crystal, symmetry, case, method, result
tetragonal Na₂Ti₂Bi₂O, "I4/mmm, no. 139", -, DFT-r2SCAN, net spin moment 0.00 μ_B/atom
orthorhombic CeTa₄B₅, "Cmcm, no. 63", -, DFT-PBE, maximum local magnetic moment 0.32 μ_B; μ0M 0.00 T; magnitude of the spin polarisation P at the Fermi energy 0.0 %; energy change from FM to the most stable non-FM ordering -5 meV per magnetic atom
triclinic Na₅CoO₄F₂, "P-1, no. 2", -, DFT-r2SCAN, calculated density 2.96 g/cm3; energy relative to competing phases 42 meV per atom; cohesive energy (E_coh) 3.82 eV per atom
KAlTe2, Pna21, -, HSEsol, calculated band gap Eg 3.22 eV
CaNiSn, P21/c, -, DFT-r2SCAN, calculated density 5.37 g/cm3; energy relative to competing phases 16 meV per atom; cohesive energy (E_coh) 3.82 eV per atom; density of states at the Fermi level 0.32 per eV per atom
Co2Cr3O8, R-3m, -, DFT-r2SCAN, net spin moment 0.00 μ_B/atom
tetragonal Sn₂ClF₇, "P4mm, no. 99", -, DFT-HSE06, calculated band gap Eg 3.82 eV
hexagonal Na₄LiAl₂P, "P-6m2, no. 187", -, LAK, cell volume per atom 21.7 Å^3/atom
trigonal BaCa₂As₂, "P-3m1, no. 164", -, DFT-r2SCAN, calculated density 3.70 g/cm3; energy relative to competing phases -54 meV per atom; cohesive energy (E_coh) 3.81 eV per atom
ThOs2Si2, I4/mmm, -, DFT-r2SCAN, ΔEf -0.83 eV per atom
monoclinic FeAlO₂(OH)₂, "Pm, no. 6", -, DFT-r2SCAN, cell volume per atom 7.8 Å^3/atom
Hf7Ni4Al3, P63/mmc, -, "the learned potential PET-OMATPES, at its own relaxed structure and not DFT's", equilibrium volume predicted by a machine-learned interatomic potential 17.24 Å^3/atom; formation energy from a machine learning potential at its own optimized geometries -0.343 eV per atom; machine-learned force field energy above the hull of competing phases at MLFF-optimised geometries 173 meV per atom
tetragonal KBiPd₂O₄, "P4/mmm, no. 123", -, r2SCAN+rVV10, cell volume per atom 14.1 Å^3/atom
orthorhombic Cr₃TiO₄, "Cmmm, no. 65", -, r2SCAN+U, cell volume per atom 12.1 Å^3/atom
orthorhombic Cs₄P₂O₇, "Amm2, no. 38", -, DFT-r2SCAN, ΔEf -2.37 eV per atom
SmFeN2, P4/mmm, -, "r2SCAN linear response, Monte Carlo", Néel point calculated by the linear-response method 546 K
KHf3O5N, Pmc21, -, DFT-PBE, ΔEf -2.77 eV per atom
tetragonal Mn₂OCl₂, "I4/mmm, no. 139", -, r2SCAN+U+rVV10, cell volume per atom 18.5 Å^3/atom
trigonal CaCu₂S₂, "P-3m1, no. 164", -, DFT-r2SCAN, incompressibility 83 GPa
tetragonal barium manganese arsenide, "I4/mmm, no. 139", -, DFT-HSE06, cell volume per atom 24.1 Å^3/atom
tetragonal CsIr₂Ga₂, "I4/mmm, no. 139", -, DFT-r2SCAN, ΔEf 0.07 eV per atom
LiCuAgGe, F-43m, -, "a learned potential, on a structure that the potential relaxed and DFT didn't", "MLIP-relaxed volume (no DFT relaxation) 14.13 Å^3/atom; formation energy from a machine-learning potential on its own relaxed structure without DFT relaxation -0.127 eV per atom; energy relative to competing phases from a machine-learning potential, on a geometry optimized with the potential but not with DFT 52 meV per atom"
tetragonal Mn₂FeCl₆, "P-42₁m, no. 113", -, r2SCAN+U, largest altermagnetic band splitting 0.42 eV; mean altermagnetic spin-splitting energy ⟨ΔE⟩ 0.074 eV; E(lowest non-altermagnetic order) − E(lowest altermagnetic order) 0.0 meV per magnetic atom
tetragonal Na₃Ru₄P₄, "I4/mmm, no. 139", -, DFT-r2SCAN, cell volume per atom 16.5 Å^3/atom
triclinic CaU₄O₁₃, "P-1, no. 2", ISPIN = 1, DFT-r2SCAN, modulus of rigidity (G) 44 GPa; E 111 GPa
Cs3K2Au5, R-3m, -, DFT-r2SCAN, ΔEf -0.31 eV per atom
YFe2Ge2, I4/mmm, -, DFT-PBE, calculated density 7.05 g/cm3; energy relative to competing phases -28 meV per atom; cohesive energy (E_coh) 4.77 eV per atom; density of states at the Fermi level 0.49 per eV per atom
orthorhombic CaMn₂B₆, "Immm, no. 71", -, DFT-PBE, net spin moment 0.00 μ_B/atom
monoclinic BaFeSi, "P2₁/m, no. 11", -, DFT-r2SCAN, maximum local magnetic moment 2.48 μ_B; μ0M 0.00 T; magnitude of the spin polarisation P at the Fermi energy 0.0 %; energy change from FM to the most stable non-FM ordering -56 meV per magnetic atom
rhombohedral NaMg₄BN₄, "R-3m, no. 166", -, DFT-r2SCAN, calculated density 2.42 g/cm3; energy relative to competing phases 107 meV per atom; cohesive energy (E_coh) 4.15 eV per atom
Ti2VAl, Fm-3m, -, DFT-r2SCAN, cell volume per atom 16.0 Å^3/atom
double perovskite barium manganese tungstate, -, "double counting: following, kelvin: 600", "PBEsol+DMFT at 600 K, paramagnetic", DMFT gap in the paramagnetic phase 2.5 eV; largest long-lived local moment along one axis in paramagnetic DMFT 4.8 μ_B; largest single-axis instantaneous local moment from dynamical mean-field theory 4.82 μ_B